With r2SCAN, we obtain for Co4Zn4Sn2SiGe in Imm2 a density of states within about 0.4 eV of the Fermi level of 0.555 states/eV per atom and an energy of mixing from Co2Zn2SnSi and Co2Zn2SnGe in the Amm2 structure of -0.238 meV/atom. Calculations on Ag replacing Pt in RuPt₂Al₄ in R-3m (1 in 8) with r2SCAN (remark: doubtful) yield a density of states within about 0.4 eV of the Fermi level of 0.211 states/eV per atom.